First-principles data

Calculations on the reaction [C2H3O2]* + MoF6 → F* + [C2H3O2]MoF5 at a full inhibitor layer of acetic acid (bound by AcOH + OH* → C2H3O2* + H2O; 3.4 per nm²), less one molecule per cell, on a-SiO2 with an OH site density of 4.1 sites/nm² (10 Pa gas pressure, 1.45 nm² cell) with transition-state theory on HSE06-D3(BJ)//r2SCAN+rVV10 (remark: not checked against measurements; one patch of a glass that a learned potential made; the slab has a lower form; with estimated vibrations) yield an Arrhenius desorption energy E_des of the gaseous product, T = 400 °C of 0.88 eV and a 400 °C desorption rate constant of the gaseous product, as log10(k/s⁻¹) of 12.4.
With transition-state theory on optB88-vdW//r2SCAN+rVV10, we obtain for the reaction OH* + HCOOH → O2CH* + H2O on amorphous Al2O3 with 7.2 OH per nm² (1.11 nm² cell, gas at 10 Pa) (remark: not checked against measurements; one patch of a glass that a learned potential made; other bonds change too; the slab has a lower form; with estimated vibrations) an Arrhenius desorption energy E_des of the gaseous product, T = 250 °C of 1.00 eV and a 250 °C desorption rate constant of the gaseous product, as log10(k/s⁻¹) of 6.9.
Calculations on the reaction Si-H* + aniline → Si-NHPh* + H2 on β-Si3N4(0001) with 6.0 Si-H and 6.0 NH per nm² (1.50 nm² cell, gas at 10 Pa) with transition-state theory on HSE06-D3(BJ)//r2SCAN+rVV10 (remark: not checked against measurements) yield an Arrhenius desorption energy E_des of the gaseous product, T = 250 °C of 0.02 eV and a 250 °C desorption rate constant of the gaseous product, as log10(k/s⁻¹) of 12.7.
Calculations on the reaction O-H* + Hf(MeCp)2Me(OMe) → O-Hf(MeCp)2Me* + MeOH (Hf(MeCp)2Me(OMe) = methoxo(methyl)bis(methylcyclopentadienyl)hafnium) on a-HfO2 with an OH site density of 6.7 sites/nm² (10 Pa gas pressure, 1.19 nm² cell) with transition-state theory on HSE06-D3(BJ)//r2SCAN+rVV10 (remark: not checked against measurements; one patch of a glass that a learned potential made) yield an Arrhenius desorption energy E_des of the gaseous product, T = 250 °C of 0.54 eV and a 250 °C desorption rate constant of the gaseous product, as log10(k/s⁻¹) of 10.5.
Calculations on the reaction O-H* + Hf(MeCp)2Me2 → O-Hf(MeCp)2Me* + CH4 (Hf(MeCp)2Me2 = dimethylbis(methylcyclopentadienyl)hafnium) on a-Ta2O5 with an OH site density of 4.7 sites/nm² (10 Pa gas pressure, 1.27 nm² cell) with transition-state theory on rev-vdW-DF2//r2SCAN+rVV10 (remark: not checked against measurements; one patch of a glass that a learned potential made; the slab has a lower form) yield an Arrhenius desorption energy E_des of the gaseous product, T = 250 °C of 0.11 eV and a 250 °C desorption rate constant of the gaseous product, as log10(k/s⁻¹) of 12.1.
With transition-state theory on rev-vdW-DF2//r2SCAN+rVV10, we obtain for the reaction O-H* + MoO2(acac)2 → O-MoO2(acac)* + Hacac (MoO2(acac)2 = bis(acetylacetonato)dioxomolybdenum) on amorphous TiO2 with 4.1 OH per nm² (1.46 nm² cell, gas at 10 Pa) (remark: not checked against measurements; a lower, reacted state exists; one patch of a glass that a learned potential made; with estimated vibrations) an Arrhenius desorption energy E_des of the gaseous product, T = 250 °C of 0.73 eV and a 250 °C desorption rate constant of the gaseous product, as log10(k/s⁻¹) of 10.9.
With transition-state theory on HSE06-D3(BJ)//r2SCAN+rVV10, we obtain for the reaction [C6H6N]* + HfCl4 → Cl* + [C6H6N]HfCl3 at a full inhibitor layer of aniline (bound by aniline + OH* → C6H6N* + H2O; 4.3 per nm²), less one molecule per cell, on a-InGaZnO4 with an OH site density of 6.9 sites/nm² (10 Pa gas pressure, 1.16 nm² cell) (remark: not checked against measurements; one patch of a glass that a learned potential made; the separated products may be too high; the slab has a lower form; with estimated vibrations) an Arrhenius desorption energy E_des of the gaseous product, T = 250 °C of 1.18 eV and a 250 °C desorption rate constant of the gaseous product, as log10(k/s⁻¹) of 9.1.